DFT results

At the LAK on r2SCAN geometries level, an H atom (neighbours Ga at 1.58 Å (which has 3 O), Zn at 2.12 Å (3 O); nearest O at 2.56 and 2.56 Å) at an O vacancy holding one H (charge +1; as H on metal; the missing O was bonded to 1 Ga and 3 Zn; nearest metals Ga at 1.7 Å, Zn at 2.2 Å, Zn at 2.3 Å, Zn at 2.6 Å and Zn at 3.4 Å) in gallium zinc oxide (amorphous, 1 Ga per 2 Zn) (remark: such values missed their lab check, which had only other elements; a learned potential made the glass) shows a ²H QCC (C_Q) of 0.072 MHz and an asymmetry η_Q of the quadrupole coupling tensor of 0.14.
At the HSE06 on r2SCAN geometries level, an In atom (bonded to 5 O at 2.09 to 2.20 Å) in indium zinc oxide (amorphous, 1 In per 2 Zn) (defect-free quenched configuration #3) (remark: such values missed their lab check, which had only other elements; a learned potential made the glass) shows a ¹¹⁵In NMR quadrupolar coupling parameter C_Q of 288 MHz.